Ag1 Hf2 Pd9 in P4/mmm; r2SCAN; mean Bader basin volume (Hf): 12.3 Å³; mean Bader basin volume (Pd): 16.5 Å³; mean Bader basin volume (Ag): 15.6 Å³
NaTlCrO4 in P21/m; r2SCAN; mean Bader basin volume (Na): 8.7 Å³; mean Bader basin volume (Tl): 30.7 Å³; mean Bader basin volume (Cr): 7.0 Å³; mean Bader basin volume (O): 17.5 Å³
SrScCu2 in P4/mmm; r2SCAN; mean Bader basin volume (Sr): 20.6 Å³; mean Bader basin volume (Sc): 12.2 Å³; mean Bader basin volume (Cu): 26.0 Å³
Ca2CuSi in P21/m; r2SCAN; mean Bader basin volume (Ca): 16.1 Å³; mean Bader basin volume (Cu): 29.0 Å³; mean Bader basin volume (Si): 35.7 Å³